Calculated properties

[r2SCAN] FePd (R-3m), ferromagnetic (11-20) planes stacked antiferromagnetically: DOS near E_F (about ±0.4 eV) = 0.972 states/eV per atom, maximum spin magnetic moment on a single atom = 3.180 μB; vs measured: FePd (CuAu (L1_0) type, ordered, P4/mmm): ordered moment = 2.9 μB (for Fe, extrapolated to 0 K, neutron diffraction and magnetization)
[HSE06] Al6N5As (Cm): computed direct band gap = 0.768 eV
[PBEsol] Cd3Ga2O6 (R3m): bulk elastic modulus = 134 GPa
[PBEsol] WMoC2 (Pmm2), +1.6% uniaxial strain along [010]: volume = 10.3 Å^3/atom
[PBE] HfWO4 (Pc): min. Hf–1NN distance = 2.055 Å, distance from Hf to its farthest first-shell neighbor = 2.186 Å
[PBE] Na3As-type Rb3As (P63/mmc), +1% biaxial strain in the (0001) plane (remark: without LO-TO splitting): highest Γ-point phonon frequency = 96 cm-1
[PBEsol] NiSi2 (Fm-3m): single-crystal elastic constant C44 = 76.35 GPa, Hill-averaged Poisson ratio = 0.351, longitudinal wave velocity of the polycrystalline aggregate = 6.871 km/s, shear sound speed (polycrystalline) = 3.290 km/s, Debye temperature Θ_D from the average sound velocity = 468.0 K
[HSE06] InSbSe3, sheet (remark: doubtful): CBM depth below vacuum = 4.35 eV